Q: What does PBEsol give for the (100) surface of Zn2In3 in P4/mbm (7.2 Å film)?
A: The surface energy is 0.6 J/m2.

Task: estimate the HSE06+D3 result for a two-dimensional crystal of trigonal InSiS₃ in P3̄1m, No. 162 (1 layer).
Answer: ionization energy 6.9 eV